Simulation summary

[r2SCAN+rVV10] CaF2(111)/rhombohedral MoS2(0001) interface: work of separation per unit area = 0.248 J/m^2, minimum atom–atom distance between film and substrate = 3.08 angstrom, interface dipole (ID) = 0.127 eV
[r2SCAN+rVV10 with HSE06 band edges] YScO3(100)/SrTiO3(110) heterojunction: VBO (YScO3 relative to SrTiO3) = -0.236 eV, CBO (YScO3 relative to SrTiO3) = 2.73 eV